Q: What does the RPA on a second structure type (on r²SCAN's orbitals) give for MgPo (P6$_3$mc) (type: NiAs)?
A: The RPA relative energy of the NiAs-type structure is 16 meV atom⁻¹.